Simulation summary

Formula & Symmetry & Theory & Result \\
\hline
PtCaO3 & Cmcm & DFT (PBEsol) & modulus of rigidity (Hill average) 75.18 GPa; isotropic Young's modulus in the Voigt–Reuss–Hill (VRH) scheme 196.0 GPa; VRH Poisson's ratio 0.303; longitudinal sound velocity vl (polycrystalline) 5.665 km/s; speed of sound (shear waves, polycrystal) 3.010 km/s \\
GaRuF6 & R-3 & DFT (r2SCAN) & modulus of rigidity (Hill average) 38.52 GPa; isotropic Young's modulus in the Voigt–Reuss–Hill (VRH) scheme 91.02 GPa; C11 87.14 GPa; C12 0.35 GPa; C13 43.66 GPa; C33 113.5 GPa \\
AlZnCoBa & R3m & SevenNet-0 (machine-learned potential) & modulus of rigidity (Hill average) 19.99 GPa; isotropic Young's modulus in the Voigt–Reuss–Hill (VRH) scheme 52.74 GPa; C11 89.80 GPa; C12 35.76 GPa; C13 32.10 GPa; C33 65.04 GPa \\
NbTi3Si2 & Cmmm & PET-OMat-S (machine-learned potential) & modulus of rigidity (Hill average) 90.75 GPa; isotropic Young's modulus in the Voigt–Reuss–Hill (VRH) scheme 226.5 GPa; highest zone-center phonon frequency of the computed cell 427.2 1/cm; energy relative to the Fmm2 ordering 7.259 meV/atom; VRH Poisson's ratio 0.248; longitudinal sound velocity vl (polycrystalline) 7.282 km/s \\
LiVRuSi & F-43m & SG4 & modulus of rigidity (Hill average) 102.5 GPa; isotropic Young's modulus in the Voigt–Reuss–Hill (VRH) scheme 261.5 GPa; C11 276.3 GPa; C12 153.4 GPa; C44 144.4 GPa; VRH Poisson's ratio 0.276 \\
IrFeCaGe2 & C2 & PET-OMat-S (machine-learned potential) & modulus of rigidity (Hill average) 54.30 GPa; isotropic Young's modulus in the Voigt–Reuss–Hill (VRH) scheme 138.3 GPa; highest zone-center phonon frequency of the computed cell 294.3 1/cm; energy relative to the I-4m2 ordering -6.451 meV/atom; VRH Poisson's ratio 0.274; longitudinal sound velocity vl (polycrystalline) 4.611 km/s \\
V2BiGaO8 & P-1 & PET-OMAD-S (machine-learned potential) & modulus of rigidity (Hill average) 41.28 GPa; isotropic Young's modulus in the Voigt–Reuss–Hill (VRH) scheme 107.0 GPa; VRH Poisson's ratio 0.295; longitudinal sound velocity vl (polycrystalline) 4.799 km/s; speed of sound (shear waves, polycrystal) 2.586 km/s; Debye temperature ΘD from the average sound velocity 381.9 K \\
AuCuCs2C4 & P4/mmm & BEEF-vdW & modulus of rigidity (Hill average) 12.30 GPa; isotropic Young's modulus in the Voigt–Reuss–Hill (VRH) scheme 31.89 GPa; C11 21.91 GPa; C12 11.38 GPa; C13 0.59 GPa \\
TiRuAl3 & P3m1 & SevenNet-l3i5 (machine-learned potential) & modulus of rigidity (Hill average) 33.74 GPa; isotropic Young's modulus in the Voigt–Reuss–Hill (VRH) scheme 92.93 GPa; C11 163.3 GPa; C12 109.5 GPa; C13 92.62 GPa; C33 223.2 GPa \\
Cu2YLaSi2 & P-3m1 & SevenNet-0 (machine-learned potential) & modulus of rigidity (Hill average) 30.36 GPa; isotropic Young's modulus in the Voigt–Reuss–Hill (VRH) scheme 81.46 GPa; C11 144.6 GPa; C12 74.28 GPa; C13 68.83 GPa; C33 88.92 GPa \\
In6Sr4O12S & I-43m & DFT (PBEsol) & modulus of rigidity (Hill average) 12.67 GPa; isotropic Young's modulus in the Voigt–Reuss–Hill (VRH) scheme 35.74 GPa; C11 76.79 GPa; C12 60.67 GPa; C44 17.17 GPa \\
AlCd2 & Immm & PET-MAD-S 1.6 (machine-learned potential) & modulus of rigidity (Hill average) 12.06 GPa; isotropic Young's modulus in the Voigt–Reuss–Hill (VRH) scheme 34.13 GPa; VRH Poisson's ratio 0.415; longitudinal sound velocity vl (polycrystalline) 3.436 km/s; speed of sound (shear waves, polycrystal) 1.312 km/s; Debye temperature ΘD from the average sound velocity 163.5 K \\
Al2B4PAs5 & Cm & SevenNet-l3i5 (machine-learned potential) & modulus of rigidity (Hill average) 47.10 GPa; isotropic Young's modulus in the Voigt–Reuss–Hill (VRH) scheme 120.7 GPa; VRH Poisson's ratio 0.281; empirical Vickers hardness estimate 7.113 GPa; longitudinal sound velocity vl (polycrystalline) 5.996 km/s; speed of sound (shear waves, polycrystal) 3.307 km/s \\
Rb2Sn2AsBi & P3m1 & SevenNet-l3i5 (machine-learned potential) & modulus of rigidity (Hill average) 6.96 GPa; isotropic Young's modulus in the Voigt–Reuss–Hill (VRH) scheme 18.24 GPa; C11 23.97 GPa; C12 11.05 GPa; C13 11.38 GPa; C33 29.01 GPa \\
TaLu6O12 & R-3 & MACE-MPA-0 (machine-learned potential) & modulus of rigidity (Hill average) 69.43 GPa; isotropic Young's modulus in the Voigt–Reuss–Hill (VRH) scheme 181.3 GPa; C11 243.0 GPa; C12 114.6 GPa; C13 99.98 GPa; C33 288.6 GPa \\
Ga4P3Bi & I-42m & GFN1-xTB (tight binding) & modulus of rigidity (Hill average) 28.60 GPa; isotropic Young's modulus in the Voigt–Reuss–Hill (VRH) scheme 73.53 GPa; C11 84.58 GPa; C12 43.52 GPa; C13 43.42 GPa; C33 84.37 GPa \\